DFT results

Within HSE, a Si dangling bond (backed by two Si and one O) with Sb in place of the Si near the interface of SiO2 on Si0.75Ge0.25(001) strained to Si (0.8 Å into the Si0.75Ge0.25 from interface 2) (remark: one site in one model; shallow levels aren't counted) is found to have a thermodynamically stable charge state for all Fermi levels in the Si0.75Ge0.25 gap of 0.00 e.